Simulation summary

An In atom (bonded to 5 O at 2.04 to 2.64 Å) in low-density a-InGaZnO4 (ρ = 5.24 g/cm³) (melt-quench model no. 4, without defects) was studied in LAK on r2SCAN geometries (remark: such values missed their lab check, which had only other elements; a learned potential made the glass), where its ¹¹⁵In NQCC (C_Q) equals -266 MHz. Within LAK on r2SCAN geometries, an In atom (neighbours O at 2.13, 2.15, 2.18, 2.19 and 2.46 Å; H at 1.86 Å; nearest metal Zn at 3.10 Å; 1.86 Å from the defect) at interstitial H (charge -1; as H on metal; nearest metals In at 1.9 Å, In at 1.9 Å, In at 3.1 Å, Zn at 3.1 Å and Zn at 3.2 Å) in non-crystalline In-Zn oxide of metal composition In:Zn = 1:2 (remark: such values missed their lab check, which had only other elements; a learned potential made the glass; usually not the lowest form at this charge) is found to have a ¹¹⁵In NQCC (C_Q) of 203 MHz and a η (EFG) of 0.29.